Computed values

Within HSE, the (100) face of PdNb2 [Fmmm] (d_slab = 7.2 Å) is found to have a theoretical Eg of 0.00 eV.

Within HSE03, Cu4NiIr [P4/mmm] is found to have a theoretical Eg of 0.00 eV.

Te2As2S [R-3m] was studied in r²SCAN+D3(BJ), where its theoretical Eg equals 0.77 eV.

The (11-20) face of Zn2CdS3 [R3m] (d_slab = 3.9 Å) was studied in r²SCAN+D4, where its theoretical Eg equals 3.08 eV.

The (100) face of SnV5 [Cmmm] (d_slab = 6.5 Å) was studied in v2-sregTM, where its theoretical Eg equals 0.00 eV.

Within HSE, the (110) face of ordered YTe0.5Se0.5 [P4mm] (d_slab = 11.6 Å) is found to have a theoretical Eg of 0.00 eV.

Within mBEEF, the (001) face of rock-salt yttrium monosulfide [Fm-3m] (d_slab = 16.4 Å) is found to have a theoretical Eg of 0.00 eV. Measurements on bulk YS (Fm-3m) find a band gap of 0 eV (a metal, no gap).

Within PBEsol+DMFT, the (110) face of CoCrV2 [P4/mmm] (d_slab = 8.1 Å) is found to have a theoretical Eg of 0.00 eV.